DFT results

1. tetragonal In3PAs2 (I-4m2): DFT (PBEsol) single-crystal elastic constant C44 37.73 GPa, νH 0.296, Vickers hardness (empirical model) 4.280 GPa, longitudinal wave speed cL in a polycrystal 4.272 km s⁻¹, polycrystalline shear wave velocity 2.299 km s⁻¹, θD from elastic constants 254.4 K
2. (001)-oriented tetragonal Ti2TaO6 surface (P4_2/mnm), 17.9 Å film: r2SCAN+D3(BJ)-ATM (remark: doubtful) E_vac − EF 3.18 eV
3. hexagonal Ti4N2PSb (P-6m2), neutral vacancy on the antimony sublattice (V(Sb)), 32-atom cell, from the pure elements: DFT (r2SCAN) energy of formation 0.93 eV
4. (010)-oriented monoclinic Ga2InBAs4 surface (Cm), 9.8 Å film: HSE03 calculated lowest direct bandgap 1.290 eV
5. cubic YPo (Fm-3m): DFT (r2SCAN) E_f -1.14 eV atom⁻¹
6. monoclinic Hf3Se4Te2 (C2/m), neutral selenium self-interstitial (Se(i)), 27-atom cell, from the pure elements: r2SCAN+D3(BJ) energy of formation 1.52 eV
7. (100)-oriented orthorhombic Al4Pu surface (Imma), 8.8 Å film: DFT (PBEsol) (remark: not the ground state) electronic density of states near the Fermi level (within about 0.2 eV) 1.747 states/eV per atom, spin polarization around the Fermi energy 66.95 %, largest on-site spin moment 5.099 μB
8. tetragonal Cd4Pt2Sr (P4_2/mnm), iridium-on-platinum substitution (Ir(Pt)), 1 in 8: DFT (r2SCAN) ⟨d⟩ from the doped site to its 6 NNs 2.743 Å, volume change per atom -0.233 %
9. Ba3Mg4Zn2Sb6 (P31m): DFT (r2SCAN) density ρ 4.835 g cm⁻³, mean nearest-neighbor separation 2.958 Å, unit-cell parameter a 8.168 Å, c lattice constant 8.147 Å, avg. distance from Zn to its 4 NNs 2.823 Å, avg. distance from Mg to its 4 NNs 2.866 Å
10. (100)-oriented orthorhombic InSc2N3 surface (Pmmn), 9.6 Å film: DFT (r2SCAN) electron affinity 3.65 eV
11. NiAs-type TiSe, indium-on-titanium substitution (In(Ti)), 1 in 18: DFT (PBEsol) electronic density of states near the Fermi level (within about 0.4 eV) 0.637 states/eV per atom
12. ZrAg2In (Fm-3m), (110) surface, 9.5 Å film: rev-vdW-DF2 (remark: doubtful: it includes the strain energy of another functional's geometry) surface formation energy 1.33 J/m2